Computed values

Within PBEsol, cubic MoFe2Al (Fm-3m) (remark: not the ground state) is found to have a formation enthalpy of -0.22 eV per atom.
hexagonal InGaS2 (P63mc) was studied in PBE+D3(BJ), where its formation enthalpy equals -0.64 eV per atom.
monoclinic HfPtS2Se2 (Pm) was studied in LDA, where its formation enthalpy equals -0.93 eV per atom.
trigonal Ga3As2Sb (P3m1) was studied in r2SCAN, where its formation enthalpy equals -0.35 eV per atom.